First-principles data

| compound | symmetry | system | theory | result |
|---|---|---|---|---|
| C54-titanium disilicide | - | under uniaxial strain of -1.2% in the [001] direction | PET-OMat-S (machine-learned potential) | elastic strain energy 2.151 meV per atom; uniaxial stress σ (positive in tension) -4.252 GPa |
| C | Fd-3m | +2.4% biaxial strain in the (110) plane | DFT-PBEsol | elastic strain energy 23.14 meV per atom; direction-averaged in-plane stress σip (positive for tension) 27.28 GPa |
| ordered AgBr0.2I0.8 | #139 | under biaxial strain of -2% in the (110) plane | AM05 | elastic strain energy 5.772 meV per atom; direction-averaged in-plane stress σip (positive for tension) -1.842 GPa |
| ordered Mg0.5Zn0.5S | #156 | under biaxial strain of +2.4% in the (0001) plane | PET-OMat-S+D3(BJ) (machine-learned potential) | elastic strain energy 8.092 meV per atom; direction-averaged in-plane stress σip (positive for tension) 2.534 GPa |
| 2H-Si0.5Ge0.5 | - | under biaxial strain of +2.4% in the (0001) plane | PET-OMat-S (machine-learned potential) | elastic strain energy 13.61 meV per atom; direction-averaged in-plane stress σip (positive for tension) 3.946 GPa |
| Mg4ZnO5 | R-3m | -1.6% biaxial strain in the (0001) plane | DFT-r2SCAN | elastic strain energy 6.629 meV per atom; direction-averaged in-plane stress σip (positive for tension) -6.991 GPa |
| Mg5S4Te | I-4m2 | +2% biaxial strain in the (001) plane | DFT (LDA) | elastic strain energy 2.560 meV per atom; direction-averaged in-plane stress σip (positive for tension) 0.790 GPa |
| B20 CoSi | P213 | +1.2% uniaxial strain along [110] | PET-OMat-S (machine-learned potential) | elastic strain energy 1.443 meV per atom; uniaxial stress σ (positive in tension) 3.480 GPa |
| Cd2Hg2ZnS5 (cadmium mercury zinc sulfide) | #119 | -1.5% biaxial strain in (001), no Poisson relaxation | PET-OMat-S (machine-learned potential) | elastic strain energy 4.172 meV per atom; direction-averaged in-plane stress σip (positive for tension) -1.829 GPa |
| delafossite CuAlO2 | R-3m | +1.6% uniaxial strain along [11-20] | DFT-r2SCAN | elastic strain energy 2.203 meV per atom; uniaxial stress σ (positive in tension) 4.394 GPa |
| Ag2 S1 Se3 Si1 Zn1 | #8 | -2.4% biaxial strain in (100), no Poisson relaxation | DFT-PBEsol | elastic strain energy 12.22 meV per atom; direction-averaged in-plane stress σip (positive for tension) -3.648 GPa |
| Si4GeC3 | P-43m | +1.6% biaxial strain in the (001) plane, other dimensions held | DFT-HSE06 | elastic strain energy 7.842 meV per atom; direction-averaged in-plane stress σip (positive for tension) 6.074 GPa |
| Ca3 S4 Sb2 Te2 | #166 | under biaxial strain of -0.75% in the (0001) plane | MACE-MPA-0+D3(BJ) (machine-learned potential) | elastic strain energy 0.816 meV per atom; direction-averaged in-plane stress σip (positive for tension) -0.680 GPa |
| Ruddlesden-Popper Ba2ZrO4 | I4/mmm | -3% biaxial strain in the (001) plane | DFT-r2SCAN | elastic strain energy 25.26 meV per atom; direction-averaged in-plane stress σip (positive for tension) -8.494 GPa |
| gallium(III) nitride | - | under uniaxial strain of -2.4% in the [1-100] direction | SOGGA11 | elastic strain energy 5.417 meV per atom; uniaxial stress σ (positive in tension) -6.194 GPa |
| anatase (titania) | - | +1.6% biaxial strain in (001), no Poisson relaxation | DFT (LDA) | elastic strain energy 9.366 meV per atom; direction-averaged in-plane stress σip (positive for tension) 8.150 GPa |
| Mg2 Pb3 S3 Se2 | #166 | under biaxial strain of +1% in the (10-10) plane | MACE-MPA-0 (machine-learned potential) | elastic strain energy 1.299 meV per atom; direction-averaged in-plane stress σip (positive for tension) 0.842 GPa |
| Br1 Cs1 F2 | #166 | under biaxial strain of +0.75% in the (0001) plane | MACE-MPA-0 (machine-learned potential) | elastic strain energy 0.089 meV per atom; direction-averaged in-plane stress σip (positive for tension) 0.078 GPa |
| magnesium boron nitride | #194 | -3% biaxial strain in (0001), no Poisson relaxation | PET-OMat-S (machine-learned potential) | elastic strain energy 18.03 meV per atom; direction-averaged in-plane stress σip (positive for tension) -8.185 GPa |
| Al2 Ga1 P2 Sb1 | #119 | +3% biaxial strain in (001), no Poisson relaxation | DFT-PBEsol | elastic strain energy 19.33 meV per atom; direction-averaged in-plane stress σip (positive for tension) 4.271 GPa |
| Al1 As1 In1 P1 | #160 | under biaxial strain of +2% in the (0001) plane | PBEsol+D3(BJ) | elastic strain energy 8.766 meV per atom; direction-averaged in-plane stress σip (positive for tension) 2.928 GPa |
| 2H-silicon carbide | - | +1.6% strain along [1-100], no Poisson relaxation | GFN1-xTB (tight binding) | elastic strain energy 3.507 meV per atom; uniaxial stress σ (positive in tension) 6.148 GPa |
| Ru2Ge3 | P-4c2 | -1.5% biaxial strain in the (001) plane | PET-OMat-S (machine-learned potential) | elastic strain energy 7.957 meV per atom; direction-averaged in-plane stress σip (positive for tension) -5.681 GPa |
| rock-salt NbC | Fm-3m | +1% biaxial strain in the (110) plane | PET-OMAD-S (machine-learned potential) | elastic strain energy 3.034 meV per atom; direction-averaged in-plane stress σip (positive for tension) 4.439 GPa |
| BeTe | P42/mnm | +2% uniaxial strain along [110] | DFT-r2SCAN | elastic strain energy 1.768 meV per atom; uniaxial stress σ (positive in tension) 1.212 GPa |
| CsMgAgS2 (cesium magnesium silver sulfide) | #67 | under biaxial strain of -1.5% in the (010) plane | DFT-r2SCAN | elastic strain energy 2.046 meV per atom; direction-averaged in-plane stress σip (positive for tension) -0.807 GPa |
| GaAl2P3 (gallium aluminum phosphide) | #119 | under biaxial strain of +2% in the (001) plane | DFT-r2SCAN | elastic strain energy 6.908 meV per atom; direction-averaged in-plane stress σip (positive for tension) 2.706 GPa |
| K2 S1 Sb1 Sc1 Te3 | #6 | under uniaxial strain of -2.4% in the [001] direction | DFT-r2SCAN | elastic strain energy 2.450 meV per atom; uniaxial stress σ (positive in tension) -1.014 GPa |
| Ba4 Ge1 S4 Se4 Si1 | #6 | under uniaxial strain of +1.5% in the [010] direction | r²SCAN+D3(BJ)-ATM | elastic strain energy 1.128 meV per atom; uniaxial stress σ (positive in tension) 0.815 GPa |
| delafossite copper indium oxide | - | +3.6% shear deformation between [0001] and [1-100] | DFT-PBEsol | elastic strain energy 0.985 meV per atom; shear component of the stress tensor 0.645 GPa |
| SnSi2 | I41/amd | +1.6% biaxial strain in the (110) plane | PET-MAD-S 1.6 (machine-learned potential) | elastic strain energy 4.080 meV per atom; direction-averaged in-plane stress σip (positive for tension) 1.625 GPa |
| Mg1 S1 Se1 Zn1 | #160 | under biaxial strain of +1.5% in the (10-10) plane | DFT-r2SCAN | elastic strain energy 3.258 meV per atom; direction-averaged in-plane stress σip (positive for tension) 1.516 GPa |